formula & space group & functional & remark & result \\
\hline
SrTiTeO$_{6}$ & P$\bar{3}$1c, No. 163 & r²SCAN shifted to the HSE06 gap & - & index of refraction at 589 nm for light polarized perpendicular to the c-axis 1.98; c-axis refractive index at 589 nm 1.86 \\
C$_{10}$H$_{8}$Er$_{2}$N$_{4}$O$_{14}$S & C2/c, No. 15 & r²SCAN+rVV10 & - & c-axis hole mass m$_{h}$,c 2.4 m_0; b-axis hole mass m$_{h}$,b 4.6 m_0; effective mass of holes normal to the (100) plane 40 m_0 \\
BiPd$_{3}$O$_{6}$ & Cmmm, No. 65 & DFT-r2SCAN & - & ε$_{2}$ at 0.5 eV excluding the intraband (Drude) term 21; ε$_{2}$ at 0.75 eV excluding the intraband (Drude) term 14; ε$_{2}$ at 1 eV excluding the intraband (Drude) term 10; ε$_{2}$ at 1.25 eV excluding the intraband (Drude) term 5.1; ε$_{2}$ at 1.5 eV excluding the intraband (Drude) term 3.3; ε$_{2}$ at 2 eV excluding the intraband (Drude) term 9.6 \\
L10 NiPt & P4/mmm & DFT-r2SCAN & - & Ni spin moment magnitude (with SOC) 0.93 Bohr magnetons; Pt spin moment magnitude (with SOC) 0.38 Bohr magnetons; total spin magnetic moment with spin-orbit coupling 1.23 μB per formula unit \\
TaNb(PO$_{4}$)$_{3}$ & R3c, No. 161 & DFT-r2SCAN & - & EFG V$_{zz}$ (Ta) 1.60 ×10²¹ V/m²; asymmetry parameter η of the Ta EFG tensor 0.00; abs(C$_{Q}$) for Ta 122 MHz; highest-frequency Ta NQR line 26.2 MHz; EFG V$_{zz}$ (Nb) -12.8 ×10²¹ V/m²; asymmetry parameter η of the Nb EFG tensor 0.00 \\
Ac$_{2}$HfN$_{2}$Se$_{2}$ & I4/mmm, No. 139 & r²SCAN shifted to the HSE06 gap & - & calculated offset of the absorption onset above the band gap 0.11 eV; threshold energy for direct absorption of 10 per micrometer 3.30 eV; 589 nm absorption coefficient due to k-conserving transitions 0.97 per μm; ideal solar cell efficiency for a 0.5 μm thick absorber with direct absorption only 19.2 % \\
ScRh3Al2 & P-3m1 & DFT-r2SCAN & - & Bader volume averaged over Sc sites 9.1 Å³; Bader volume averaged over Rh sites 21.3 Å³; Bader volume averaged over Al sites 6.2 Å³ \\
Sr$_{6}$CaSn$_{3}$N$_{2}$ & Cmmm, No. 65 & DFT-r2SCAN & - & elastic tensor component C$_{44}$ 31.3 GPa; elastic tensor component C$_{55}$ 32.1 GPa; elastic tensor component C$_{66}$ 31.9 GPa \\
CsEuFeO$_{3}$ & Cmcm, No. 63 & DFT-HSE06 & - & calculated bandgap E$_{g}$ for a single spin orientation 4.26 eV \\
Mg$_{4}$PdZn$_{3}$ & P4/mmm, No. 123 & DFT-r2SCAN & - & plasma frequency 7.07 eV; rms electron group velocity at E$_{F}$ 10.7 ×10⁵ m/s; resistivity–mean free path product (ρλ) 11.3 ×10⁻¹⁶ Ω m²; minimum plasma energy ħω_p 6.51 eV; ω$_{p}$,max 7.34 eV; ρλ along the most favorable axis 10.7 ×10⁻¹⁶ Ω m² \\
Sc8InS4 & I4/m & DFT-r2SCAN & - & ε$_{2}$ at 3 eV excluding the intraband (Drude) term 9.4; ε$_{2}$ at 5 eV excluding the intraband (Drude) term 5.6 \\
Sc4AlSnN2 & P-6m2 & DFT-r2SCAN & - & atomic volume 16.5 Å³ per atom \\
Rb$_{3}$FeS$_{3}$ & Cmce, No. 64 & r²SCAN+rVV10 & - & D$_{calc}$ 3.25 g/cm^3 \\
TlCl3 & C2/m & r²SCAN+rVV10 shifted to the HSE06 gap & - & refractive index at 589 nm at 39° to the c axis 2.05; real part of the refractive index at 589 nm with the electric field 19° off the a axis 2.07; n$_{b}$(589 nm) 2.07 \\
FrTl$_{3}$Cl$_{8}$ & P$\bar{3}$m1, No. 164 & r²SCAN+rVV10 & - & electron DOS effective mass 0.59 m_0; N$_{c}$ at 300 K 1.1e+19 per cm³; gap to the next-higher conduction band 0.80 eV; effective mass of holes 11 m_0; valence band DOS mass 10 m_0; valence band effective density of states N$_{v}$ at 300 K 8.1e+20 per cm³ \\
Ca$_{2}$NiGa$_{3}$ & Cm, No. 8 & DFT-r2SCAN & metallic, and in good metals electrons carry most of the heat & bulk/shear modulus ratio 1.81; longitudinal acoustic velocity 4.61 km s⁻¹; transverse sound velocity 2.60 km s⁻¹; mean sound velocity v$_{m}$ 2.89 km s⁻¹; Debye temperature 318 K; κ$_{min}$ 0.75 W m-1 K-1 \\